At the LDA on r²SCAN+rVV10 geometries level, a freestanding (110)-oriented rutile GeO2 (P42/mnm) film 4 cation layers thick (2 adsorbed HF per face in a 2×1 cell (36 Å²)) (remark: not checked against measurements) shows a surface energy (mean of both faces, relative to the crystal and free HF at 0 K) of -0.42 J/m2, an energy relative to the bulk rutile (P42/mnm) phase and free HF at 0 K of -116.9 meV per cation and an energy change from the bare film (per HF taken up, negative if favorable) of -1.894 eV.
At the PBEsol on r²SCAN+rVV10 geometries level, an isolated slab with 5 metal-atom layers built from bulk P21/c Hf0.5Zr0.5O2 in the (111) orientation (Hf/Zr alternating plane by plane, after adsorption of 3 NH3 per side per 49 Å² cell) (remark: not checked against measurements) shows a surface energy (mean of both faces, relative to the crystal and free NH3 at 0 K) of 0.33 J/m2 and an energy relative to the bulk monoclinic (P21/c) phase and free NH3 at 0 K of 100.6 meV per cation.
According to LDA on rescaled PBEsol geometries, a cubic Co(3 3 1) slab (space group Fm-3m, #225) (unreconstructed (111) vicinal) (remark: not checked against measurements) has a surface energy of 3.11 J/m2. As measured, Co (Fm-3m) has a mean surface energy of 1.95 J/m² (solid-vapour, near melting point).
According to HSE06 on r²SCAN+rVV10 geometries, a free-standing 9-cation-layer (11-20) slab of hexagonal P-3m1 La2O3 (indices in the a, b, c = 3.9, 3.9, 6.1 Å setting, adsorbate-free) (remark: not checked against measurements) has a surface energy (mean of both faces) of 1.04 J/m2, an energy relative to the bulk hexagonal (P-3m1) phase of 298.9 meV per cation and a magnitude of the difference between its faces' vacuum levels of 0.00 eV.
According to LDA on r²SCAN+rVV10 geometries, a freestanding (100)-oriented rutile SnO2 (P42/mnm) film 6 cation layers thick (2×1 cell of area 30 Å², 1 O added to each side in a peroxo configuration) (remark: not checked against measurements) has a surface energy (mean of both faces, relative to the crystal and free O2 at 0 K) of 1.99 J/m2, an energy relative to the bulk rutile (P42/mnm) phase and free O2 at 0 K of 628.6 meV per cation, an energy change from the bare film (per O added as a peroxide, taking up O2, negative if favorable) of 0.856 eV and a magnitude of the difference between its faces' vacuum levels of 0.02 eV.
At the LDA on r²SCAN+rVV10 geometries level, a free-standing (010) film of 5 cation layers cut from antipolar orthorhombic (Pbca) ZrO2 (indexed on a 10.1 × 5.3 × 5.1 Å cell, bare) (remark: not checked against measurements; it may have no barrier to the lower form; only metastable) shows a surface energy (mean of both faces) of 1.80 J/m2, an energy relative to the bulk monoclinic (P21/c) phase of 602.7 meV per cation and a magnitude of the difference between its faces' vacuum levels of 0.00 eV.
At the one-shot HSE06 on r²SCAN+rVV10 orbitals and geometries level, an unsupported (100) nanosheet comprising 6 cationic layers of orthorhombic Pbcn-HfO2 (indexed using lattice parameters 4.9, 5.7 and 5.2 Å, applied biaxial strain of -1.5%, nothing adsorbed) (remark: not checked against measurements; it may have no barrier to the lower form; only metastable) shows a surface energy (mean of both faces, relative to the equally strained crystal) of 2.09 J/m2 and an energy relative to the bulk monoclinic (P21/c) phase without strain of 705.7 meV per cation.
At the one-shot HSE06 on r²SCAN+rVV10 orbitals and geometries level, a free-standing slab model of the anatase (I41/amd) TiO2 (100) surface containing 8 cation layers (2×1 cell, 3 O replaced by 2 N, done 2 times on each face per 72 Å²) (remark: not checked against measurements) shows a surface energy (mean of both faces, relative to the crystal and free NH3 and H2O at 0 K) of 2.68 J/m2, an energy change from the bare film (per 3 O replaced by 2 N, taking up NH3 and giving off H2O, negative if favorable) of 4.471 eV and a change in ionisation energy from the bare film (from the bulk band edge, mean of both faces) of -0.64 eV.
At the r²SCAN+rVV10 on rescaled PBEsol geometries level, a cubic TiN(3 7 5) slab (space group Fm-3m, #225) (Ti-terminated (111) terraces with unreconstructed steps, PBEsol-preferred edge termination at μ halfway between the pure-element limits, least-coordinated atom Ti with 3 neighbours, N-rich by 1 atom per period relative to bulk plus terraces) (remark: not checked against measurements; run without spin, though a magnetic state lies lower) shows a surface energy (chemical potentials midway between the pure elements' limits) of 3.68 J/m2.
According to LDA on rescaled PBEsol geometries, a cubic W(7 3 4) slab (space group Im-3m, #229) (unreconstructed (211) vicinal) (remark: not checked against measurements) has a surface energy of 3.92 J/m2. As measured, W (Im-3m) has a mean surface energy of 2.9 J/m².
At the r²SCAN on r²SCAN+rVV10 geometries level, the 6-cation-layer CeO2(100) slab (fluorite, Fm-3m) in vacuum (adsorbate density 1 HF/29 Å² on each face) (remark: not checked against measurements) shows a surface energy (mean of both faces, relative to the crystal and free HF at 0 K) of 0.46 J/m2, an energy relative to the bulk cubic (fluorite, Fm-3m) phase and free HF at 0 K of 139.6 meV per cation and an energy change from the bare film (per HF taken up, negative if favorable) of -2.239 eV.
At the DFT (PBEsol) level, the (13 11 -1) face of cubic Ir (space group Fm-3m, #225) (unreconstructed (110) vicinal) (remark: not checked against measurements) shows a surface energy of 3.38 J/m2.